Calculated properties

Pm-3m HoMg(100) on Im-3m Ir3Ge7(100) by r2SCAN+rVV10 → work of separation 3.27 J/m², shortest distance across 2.60 Å, contact potential -1.53 eV